First-principles data

r²SCAN run on Mg3InGaSn3Sb8 (space group P-4) finished: magnetic moment = 0.00 μB per atom
r²SCAN run on TiVOs6B16 (space group P-6m2) finished: magnetic moment = 0.00 μB per atom
r²SCAN run on Li4 Pd1 (space group C2/m, #12) finished: magnetic moment = 0.00 μB per atom
r²SCANh run on Pt1 Si1 Zn2 (space group I-42d, #122) finished: magnetic moment = 0.00 μB per atom
r²SCAN+rVV10 run on Au2 Cd2 Cs1 (space group I4/mmm, #139) finished: magnetic moment = 0.00 μB per atom
r²SCAN+D4 run on Bi2 Ge4 Se7 (space group Cm, #8) finished: magnetic moment = 0.00 μB per atom
r²SCAN run on O26 Sn7 Ti6 (space group P2_1/c, #14) finished: magnetic moment = 0.00 μB per atom
r²SCAN run on Ge2 Si1 (space group P4_2/ncm, #138) finished: magnetic moment = 0.00 μB per atom
r²SCAN+rVV10 run on CsRbMgGeTe4 (space group C2) finished: magnetic moment = 0.00 μB per atom
r²SCAN+rVV10 run on Co3 Li3 Ni6 Sn8 Ti8 (space group R3m, #160) finished: magnetic moment = 0.00 μB per atom
GGA-PBEsol run on Cd3InS4 (space group I-42m) finished: magnetic moment = 0.00 μB per atom
r²SCAN run on Co3 Mn10 N13 (space group R3m, #160) finished: magnetic moment = 0.00 μB per atom
r²SCAN run on Mg3ZnS4 (space group P-43m) finished: magnetic moment = 0.00 μB per atom
r²SCAN+U run on Cu1 O3 V1 (space group R3c, #161) finished: magnetic moment = 0.00 μB per atom
HSE06 run on WO2 (space group P21) finished: magnetic moment = 0.00 μB per atom
r²SCAN+rVV10 run on silver(I) selenite (space group P2_1/c, #14) finished: magnetic moment = 0.00 μB per atom
r²SCANh run on Be1 C2 N4 Sr1 (space group Ccce, #68) finished: magnetic moment = 0.00 μB per atom
r²SCAN run on C1 N1 Ti2 (space group R-3m, #166) finished: magnetic moment = 0.00 μB per atom
r²SCAN run on orthorhombic strontium tin oxide (space group Pnma, #62) finished: magnetic moment = 0.00 μB per atom
GGA-PBEsol run on As1 Li2 Pt2 (space group Immm, #71) finished: magnetic moment = 0.00 μB per atom
r²SCAN+D4 run on Bi3Sb4 (space group R-3m) finished: magnetic moment = 0.00 μB per atom
r²SCAN+rVV10 run on Ge1 Os1 Se1 (space group Pmn2_1, #31) finished: magnetic moment = 0.00 μB per atom
r²SCAN run on Y2ZrIr (space group Pnma) (remark: the magnetic order is undecided) finished: magnetic moment = 0.06 μB per atom
r²SCANh run on Mo1 O6 Ti1 Zn1 (space group P3, #143) finished: magnetic moment = 0.00 μB per atom